Within RPBE//r2SCAN+rVV10, the removal of one surface atom as HfF4(g) on amorphous HfO2 with 6.7 OH per nm², after replacing 6.7 OH per nm² by F (1.20 nm² cell) (remark: not checked against measurements; a rebuilt layer, which a real surface needn't reach; an upper bound; one patch of a glass that a learned potential made) is found to have a removal energy (at the easiest site found, with any ligands taken from the surface) of 3.96 eV.
Within r2SCAN+rVV10, the removal of one surface atom as SiCl2(g) on Si(111):Cl with one Cl on every top-layer Si atom, plus 3.5 adsorbed Cl per nm² (lateral cell area of 1.15 nm²) (remark: not checked against measurements; a rebuilt layer, which a real surface needn't reach; an upper bound) is found to have a removal energy (at the easiest site found, with any ligands taken from the surface) of 1.83 eV.
The removal of one surface atom as ZnBr2(g) on initially bare wurtzite ZnO(10-10), after replacing 4.5 O per nm² by 2 Br each (1.34 nm² cell) was studied in RPBE//r2SCAN+rVV10 (remark: not checked against measurements; a rebuilt layer, which a real surface needn't reach; an upper bound), where its removal energy (at the easiest site found, with any ligands taken from the surface) equals 0.59 eV.
The removal of one surface atom as H2O(g) on restructured a-InGaZnO4 with OH groups after adsorption of 1.7 HCl molecules per nm² (lateral cell area of 1.16 nm²) was studied in rev-vdW-DF2//r2SCAN+rVV10 (remark: not checked against measurements; a rebuilt layer, which a real surface needn't reach; an upper bound; one patch of a glass that a learned potential made), where its removal energy (at the easiest site found, with any ligands taken from the surface) equals 0.95 eV.